Simulation summary

We ran r2SCAN+rVV10 on tricarbonyl(trimethylenemethane)ruthenium adsorbed on a full inhibitor layer of ethanol (bound by EtOH + OH* → C2H5O* + H2O; 5.9 per nm²), less one molecule per cell, on a-HfO2 slab with 6.7 surface OH per nm² (A = 1.19 nm² per cell) (remark: one patch of a glass that a learned potential made) and found that its closest approach of the molecule's O to any surface Hf atom is 2.85 Å, its Δz of the precursor's Ru from the undisturbed layer's top heavy atom, positive above it is -0.4 Å and its net charge of the adsorbed molecule by Bader charge analysis is -0.02 e.